DFT results

We ran r2SCAN+rVV10 on r2SCAN geometries on an extra Ru atom in amorphous AlN (mean over cells' lowest sites) (remark: not checked against measurements; a learned potential made the glass; charge or spin leaves the guest in some cells) and found that its transition level above valence band (+3/+2) is 0.06 eV.
We ran transition-state theory on rev-vdW-DF2//r2SCAN+rVV10 on the reaction O-Zr(NMe2)3* + H2O → O-Zr(NMe2)2(OH)* + HNMe2 (co-reactant's ligand exchange; following O-H* + Zr(NMe2)4 → O-Zr(NMe2)3* + HNMe2; the grafted Zr is bonded to two O of the surface) on m-HfO2(-111) surface with mixed hydroxylation, 2.3 bridging and 2.3 terminal OH per nm² (slab model with a 1.31 nm² lateral cell) (remark: r2SCAN+rVV10 missed its lab check on barriers; the barrier may be largely the molecule's release from another site) and found that its log10 of the rate of crossing the barrier in s⁻¹ (from the gas at 1 Torr, per free site, 300 °C) is 0.4, its log10 of the rate of crossing the barrier in s⁻¹ (from the gas at 1 Torr, per free site, 400 °C) is 0.6, its log10 of the rate constant of crossing the barrier in s⁻¹ (from the adsorbed state, 100 °C) is -3.9, its log10 of the rate constant of crossing the barrier in s⁻¹ (from the adsorbed state, 200 °C) is -0.4, its log10 of the rate constant of crossing the barrier in s⁻¹ (from the adsorbed state, 300 °C) is 1.9 and its log10 of the rate constant of crossing the barrier in s⁻¹ (from the adsorbed state, 400 °C) is 3.6.
When Cl replacing Co at the coincidence-site interface joining the (001) face of B20 CoSi to the (110) face of body-centred cubic Ta (1 solute per 1.15 nm², 6:15 surface unit cell match, twist angle 1°, Ta strain 2.7% and -3.2%) is calculated with DFT-PBEsol (remark: the same calculation in r2SCAN missed its lab check; an idealized interface, with no sites tried inside the Ta; the interface was relaxed in a higher electronic state; the conductor would break within itself first), the Rice-Wang change in the work of separation per solute atom (negative if embrittling) (solute on the Ta fracture surface) is -4.46 eV.
We ran HSE06 (partly with r2SCAN force constants) + T-matrix and Boltzmann transport on Co_B in c-BN (neutral defect with 2 unpaired electrons, concentration 1 × 10²⁰ cm⁻³) (remark: the same calculation in r2SCAN missed its lab check; leaves out scattering by the defect's spin or reorientation; rough, as its electronic state depends on the k-points; the force constants are rough) and found that its lattice thermal conductivity at 300 K (with only the defect's mass change) is 400 W/(m K) and its lattice thermal conductivity at 300 K (with only the defect's force-constant change) is 320 W/(m K).